First-principles data

r2SCAN on HSE06 geometries gives a sodium–sodium defect pair (Na_Mg–Na_Mg) in magnesium oxide in Fm3̄m, cubic (charge -1, spin 1/2, about C2v symmetry, nucleus: Mg with 6 O at 2.07 to 2.19 Å, 4.49 Å from the atom with the most spin, mean of 2 alike) (remark: HSE06, which gave the structure, may spread the hole too far) a ²⁵Mg NQCC of 3.27 MHz and a site spin magnetisation (Voronoi-cell integration) of 0.001 electrons.

r2SCAN on HSE06 geometries gives a phosphorus–magnesium defect pair (P_Si–Mg_Si) in β-silicon nitride (charge +1, spin 1, about C1 symmetry, nucleus: Mg with 4 N at 1.91 to 1.98 Å, part of the defect, 1.98 Å from the atom with the most spin) a ²⁵Mg NQCC of 4.40 MHz and a site spin magnetisation (Voronoi-cell integration) of -0.004 electrons.

PBEsol on HSE06 geometries gives Fe on Ga's site next to Mg on Ga's site in β-Ga2O3 in C2/m (charge +1, spin 3/2, on the Ga site with 6 O at a mean 2.00 Å and the Ga site with 6 O at a mean 2.00 Å, about C1 symmetry, nucleus: Mg with 6 O at 1.97 to 2.20 Å, part of the defect, 3.08 Å from the atom with the most spin) (remark: the ground state is unsure; the sign means little, as η is near 1) a ²⁵Mg NQCC of 7.68 MHz.

PBEsol on HSE06 geometries predicts that a magnesium–arsenic defect pair (Mg_C–As_C) in carbon in Fd3̄m, cubic (charge 0, spin 1/2, about C3v symmetry, nucleus: Mg with 9 C at 1.82 to 2.19 Å and 1 As at 2.19 Å, part of the defect, 2.19 Å from the atom with the most spin) has a ²⁵Mg NQCC of 19.9 MHz and a site spin magnetisation (Voronoi-cell integration) of 0.047 electrons.

HSE06 hybrid DFT predicts that Mg on Al's site next to Mg on Al's site in wurtzite AlN in P63mc (charge +1, spin 3/2, about C1 symmetry, nucleus: Mg with 4 N at 1.97 to 2.13 Å, part of the defect, 2.05 Å from the atom with the most spin) has a ²⁵Mg NQCC of -13.8 MHz, an EFG asymmetry parameter η of 0.88, a site spin magnetisation (Voronoi-cell integration) of 0.041 electrons, a s contribution to the site's PAW-sphere spin magnetisation of -0.006 electrons, an integrated p spin density inside the atomic PAW sphere of 0.015 electrons and a d-orbital spin population in the atom's PAW sphere of 0.010 electrons.

r2SCAN on HSE06 geometries gives a magnesium–magnesium defect pair (Mg_Al–Mg_Al) in theta-alumina (charge +1, spin 3/2, on the Al site with 4 O at a mean 1.77 Å and the Al site with 6 O at a mean 1.93 Å, about C1 symmetry, nucleus: Mg with 6 O at 1.96 to 2.12 Å, part of the defect, 2.06 Å from the atom with the most spin) a ²⁵Mg NQCC of 6.00 MHz and a site spin magnetisation (Voronoi-cell integration) of -0.004 electrons.

DD-PBE0 on HSE06 geometries predicts that Ge on In's site next to Mg on In's site in bixbyite In2O3 in Ia-3 (charge +1, spin 1/2, on the In site with 6 O at a mean 2.18 Å and the In site with 6 O at a mean 2.19 Å, about C1 symmetry, nucleus: Mg with 6 O at 2.09 to 2.28 Å, part of the defect, 2.12 Å from the atom with the most spin) (remark: a lower, rearranged state exists) has a ²⁵Mg NQCC of 5.84 MHz and a site spin magnetisation (Voronoi-cell integration) of -0.007 electrons.

HSE06 hybrid DFT gives a magnesium–indium defect pair (Mg_Ga–In_Ga) in alpha-gallium nitride (charge 0, spin 1/2, about C1 symmetry, nucleus: Mg with 4 N at 2.03 to 2.05 Å, part of the defect, 2.05 Å from the atom with the most spin) (remark: may not be the lowest state of this charge; the cell is far too small for this state; sensitive to the k-mesh) a ²⁵Mg NQCC of 2.47 MHz, an EFG asymmetry parameter η of 0.70, a site spin magnetisation (Voronoi-cell integration) of 0.000 electrons, a s contribution to the site's PAW-sphere spin magnetisation of -0.001 electrons and a d-orbital spin population in the atom's PAW sphere of 0.001 electrons.

r2SCAN on HSE06 geometries predicts that a silicon–magnesium defect pair (Si_B–Mg_B) in h-boron nitride (at the measured lattice, charge +1, spin 1/2, about C1 symmetry, nucleus: Mg with 4 N at 1.92 to 2.19 Å, part of the defect, 2.0 Å from the atom with the most spin) has a ²⁵Mg NQCC of 10.8 MHz and a site spin magnetisation (Voronoi-cell integration) of 0.003 electrons.

r2SCAN on HSE06 geometries gives a titanium–magnesium defect pair (Ti_Hf–Mg_Hf) in hafnium oxide in Pca2₁, orthorhombic (charge -1, spin 1/2, about C1 symmetry, nucleus: Mg with 7 O at 2.08 to 2.46 Å, part of the defect, 2.08 Å from the atom with the most spin) (remark: this charge is never the stable one; the electron may be partly the host's own) a ²⁵Mg NQCC of 9.54 MHz and a site spin magnetisation (Voronoi-cell integration) of -0.005 electrons.